DFT results

r²SCAN on r²SCAN+rVV10 geometries run on 2H-MoSe2 (P63/mmc) with 12.5% of the Mo atoms replaced by Re (2.0×10²¹ cm⁻³), bulk layered crystal, periodic array of neutral dopants, at the undoped r2SCAN+rVV10 lattice, no spin-orbit coupling (remark: the same calculation in HSE06 missed its lab check) finished: calculated bandgap shift upon doping, measured between the host-like band edges = -0.005 eV
r²SCAN on r²SCAN+rVV10 geometries run on 2H-MoS2 (P63/mmc) with 12.5% of the Mo atoms replaced by Re (2.3×10²¹ cm⁻³), bulk layered crystal, periodic array of neutral dopants, at the undoped r2SCAN+rVV10 lattice, no spin-orbit coupling (remark: the same calculation in HSE06 missed its lab check) finished: calculated bandgap shift upon doping, measured between the host-like band edges = -0.022 eV
LAK on r²SCAN+rVV10 geometries run on 2H-WS2 (P63/mmc) with P on 2.08% of the S sites (7.7×10²⁰ cm⁻³), bulk layered crystal, periodic array of neutral dopants, at the undoped r2SCAN+rVV10 lattice, no spin-orbit coupling (remark: the same calculation in HSE06 missed its lab check) finished: calculated bandgap shift upon doping, measured between the host-like band edges = -0.077 eV
DFT-r2SCAN run on 3C-SiC crystal (F-43m) with 1.5×10²¹ antimony atoms per cubic centimeter incorporated on 3.12% of its silicon sites, periodic array of neutral dopants, at the undoped r2SCAN lattice, no spin-orbit coupling (remark: the same calculation in HSE06 missed its lab check) finished: calculated bandgap shift upon doping, measured between the host-like band edges = -0.020 eV
DFT-r2SCAN run on heavily doped Si (Fd-3m) with B substituting for 0.463% of the host atoms (2.3×10²⁰ cm⁻³), periodic array of neutral dopants, at the undoped r2SCAN lattice, no spin-orbit coupling (remark: the same calculation in HSE06 missed its lab check) finished: calculated bandgap shift upon doping, measured between the host-like band edges = -0.009 eV
DFT-r2SCAN run on Si3Ge (P-4m2) with Bi on 2.08% of the Ge sites (2.5×10²⁰ cm⁻³), ordered alloy, periodic array of neutral dopants, at the undoped r2SCAN lattice, no spin-orbit coupling (remark: the same calculation in HSE06 missed its lab check) finished: calculated bandgap shift upon doping, measured between the host-like band edges = -0.078 eV
HSE06 on r²SCAN geometries run on F-43m SiGe host with antimony incorporated at 1.56% of the germanium lattice positions (3.7×10²⁰ cm⁻³), ordered alloy, periodic array of neutral dopants, at the undoped r2SCAN lattice, no spin-orbit coupling (remark: this method missed its lab check) finished: calculated bandgap shift upon doping, measured between the host-like band edges = -0.021 eV
LAK on r²SCAN geometries run on β-phase Ga2O3 (C2/m) at a doping level of 3.2×10²¹ cm⁻³ (Zr substituting for 8.33% of the Ga atoms), periodic array of neutral dopants, site beside 6 O, at the undoped r2SCAN lattice, no spin-orbit coupling (remark: the same calculation in HSE06 missed its lab check) finished: calculated bandgap shift upon doping, measured between the host-like band edges = 0.287 eV
LAK on r²SCAN geometries run on C-doped Si3Ge (P-4m2, 1.5×10²¹ cm⁻³, 4.17% of Si sites substituted), ordered alloy, periodic array of neutral dopants, site beside 4 Si, at the undoped r2SCAN lattice, site symmetry -42m, no spin-orbit coupling (remark: the same calculation in HSE06 missed its lab check; another form is close in energy, and other methods may prefer it) finished: calculated bandgap shift upon doping, measured between the host-like band edges = -0.044 eV
LAK on r²SCAN geometries run on InP (F-43m) with Bi on 3.12% of the P sites (6.1×10²⁰ cm⁻³), periodic array of neutral dopants, at the undoped r2SCAN+rVV10 lattice, no spin-orbit coupling (remark: the same calculation in HSE06 missed its lab check) finished: calculated bandgap shift upon doping, measured between the host-like band edges = -0.143 eV
HSE06 on r²SCAN geometries run on F-43m InP host with germanium incorporated at 3.12% of the phosphorus lattice positions (6.1×10²⁰ cm⁻³), periodic array of neutral dopants, at the undoped r2SCAN+rVV10 lattice, no spin-orbit coupling (remark: this method missed its lab check) finished: calculated bandgap shift upon doping, measured between the host-like band edges = -0.135 eV
TASK on r²SCAN geometries run on Si3Ge (P-4m2) with Al on 12.5% of the Ge sites (1.5×10²¹ cm⁻³), ordered alloy, periodic array of neutral dopants, at the undoped r2SCAN lattice, no spin-orbit coupling (remark: the same calculation in HSE06 missed its lab check) finished: calculated bandgap shift upon doping, measured between the host-like band edges = -0.053 eV
DFT-r2SCAN run on F-43m phase of SiGe with Bi-for-Ge substitution at 6.25% of the Ge positions (doping level 1.5×10²¹ cm⁻³), ordered alloy, periodic array of neutral dopants, at the undoped r2SCAN lattice, no spin-orbit coupling (remark: the same calculation in HSE06 missed its lab check) finished: calculated bandgap shift upon doping, measured between the host-like band edges = -0.100 eV
TASK on r²SCAN geometries run on crystalline Si3Ge (P-4m2) with 7.5×10²⁰ cm⁻³ of Sb impurities at 6.25% Ge-site occupancy, ordered alloy, periodic array of neutral dopants, at the undoped r2SCAN lattice, no spin-orbit coupling (remark: the same calculation in HSE06 missed its lab check) finished: calculated bandgap shift upon doping, measured between the host-like band edges = -0.100 eV
HSE06 on r²SCAN geometries run on Ti-doped SnO2 (P42/mnm, 3.12% of Sn sites substituted, 8.6×10²⁰ cm⁻³), periodic array of neutral dopants, at the undoped r2SCAN lattice, no spin-orbit coupling (remark: this method missed its lab check) finished: calculated bandgap shift upon doping, measured between the host-like band edges = 0.073 eV
HSE06 on r²SCAN geometries run on 4H-SiC (P63mc) with N on 1.56% of the C sites (7.6×10²⁰ cm⁻³), periodic array of neutral dopants, site beside 4 Si (quasi-cubic), at the undoped r2SCAN lattice, site symmetry 3m, no spin-orbit coupling (remark: this method missed its lab check; another form is close in energy, and other methods may prefer it) finished: calculated bandgap shift upon doping, measured between the host-like band edges = -0.075 eV
TASK on r²SCAN geometries run on F-43m phase of GaAs with Si-for-Ga substitution at 6.25% of the Ga positions (doping level 1.4×10²¹ cm⁻³), periodic array of neutral dopants, at the undoped r2SCAN lattice, no spin-orbit coupling (remark: the same calculation in HSE06 missed its lab check) finished: calculated bandgap shift upon doping, measured between the host-like band edges = -0.057 eV
TASK on r²SCAN geometries run on 3C-SiC crystal (F-43m) with 1.5×10²¹ germanium atoms per cubic centimeter incorporated on 3.12% of its silicon sites, periodic array of neutral dopants, at the undoped r2SCAN lattice, no spin-orbit coupling (remark: the same calculation in HSE06 missed its lab check) finished: calculated bandgap shift upon doping, measured between the host-like band edges = 0.012 eV
r²SCAN on r²SCAN+rVV10 geometries run on P-substituted 2H-WSe2 (P63/mmc, 1.56% of Se replaced, N_P = 5.0×10²⁰ cm⁻³), bulk layered crystal, periodic array of neutral dopants, at the undoped r2SCAN+rVV10 lattice, no spin-orbit coupling (remark: the same calculation in HSE06 missed its lab check) finished: calculated bandgap shift upon doping, measured between the host-like band edges = -0.059 eV
DFT-r2SCAN run on In2O3 (Ia-3) with Cl on 4.17% of the O sites (1.9×10²¹ cm⁻³), periodic array of neutral dopants, at the undoped r2SCAN lattice, no spin-orbit coupling (remark: the same calculation in HSE06 missed its lab check) finished: calculated bandgap shift upon doping, measured between the host-like band edges = 0.039 eV
TASK on r²SCAN geometries run on heavily Ge-doped 4H-SiC (P6_3mc) with 2.08% substitution on the Si sublattice (1.0×10²¹ cm⁻³), periodic array of neutral dopants, site beside 4 C (hexagonal), at the undoped r2SCAN lattice, site symmetry 3m, no spin-orbit coupling (remark: the same calculation in HSE06 missed its lab check; another form is close in energy, and other methods may prefer it) finished: calculated bandgap shift upon doping, measured between the host-like band edges = 0.012 eV
DFT-r2SCAN run on P-4m2 Si3Ge with 2.08% of the Si atoms replaced by P (7.5×10²⁰ cm⁻³), ordered alloy, periodic array of neutral dopants, site beside 4 Si, at the undoped r2SCAN lattice, site symmetry -42m, no spin-orbit coupling (remark: the same calculation in HSE06 missed its lab check; another form is close in energy, and other methods may prefer it) finished: calculated bandgap shift upon doping, measured between the host-like band edges = 0.029 eV
HSE06 on r²SCAN geometries run on Ia-3 phase of In2O3 with tungsten incorporated at 3.12% of its indium sites (9.5×10²⁰ dopants per cm³), periodic array of neutral dopants, site beside 6 O, at the undoped r2SCAN lattice, site symmetry 2, no spin-orbit coupling (remark: this method missed its lab check; another form is close in energy, and other methods may prefer it) finished: calculated bandgap shift upon doping, measured between the host-like band edges = -0.026 eV
HSE06 on r²SCAN geometries run on F-43m InP host with tellurium incorporated at 3.12% of the phosphorus lattice positions (6.1×10²⁰ cm⁻³), periodic array of neutral dopants, at the undoped r2SCAN+rVV10 lattice, no spin-orbit coupling (remark: this method missed its lab check) finished: calculated bandgap shift upon doping, measured between the host-like band edges = -0.012 eV